an O vacancy in amorphous InGaZnO4 of low density (5.24 g/cm³), 168-atom sample no. 1 by HSE06 + transition-state theory with r2SCAN prefactors (remark: a learned potential made the glass; not checked against measurements; corrected for the glass's own relaxation) => log10 of the defect's diffusivity in cm²/s (at 100 °C, Fermi level at the conduction band minimum, with trapping at charge 0) -23.7, log10 of the defect's diffusivity in cm²/s (at 200 °C, Fermi level at the conduction band minimum, with trapping at charge 0) -18.6, log10 of the defect's diffusivity in cm²/s (at 300 °C, Fermi level at the conduction band minimum, with trapping at charge 0) -15.4, log10 of the defect's diffusivity in cm²/s (at 400 °C, Fermi level at the conduction band minimum, with trapping at charge 0) -13.1
oxygen vacancy in amorphous indium–gallium oxide (In:Ga atomic ratio 1:2), sample #1, 180 atoms by HSE06 (relaxed in HSE06) + transition-state theory with r2SCAN prefactors (remark: a learned potential made the glass; not checked against measurements; a lower path may be missing) => log10 of the defect's diffusivity in cm²/s (at 100 °C, Fermi level at the conduction band minimum, with trapping at charge 0) -17.9, log10 of the defect's diffusivity in cm²/s (at 200 °C, Fermi level at the conduction band minimum, with trapping at charge 0) -14.1, log10 of the defect's diffusivity in cm²/s (at 300 °C, Fermi level at the conduction band minimum, with trapping at charge 0) -11.7, log10 of the defect's diffusivity in cm²/s (at 400 °C, Fermi level at the conduction band minimum, with trapping at charge 0) -10.0